Simulation summary

We ran PET-MAD-S 1.6 (machine-learned potential) on Hf3Zr3C (P1) and found that its formation enthalpy is -0.3 eV per atom.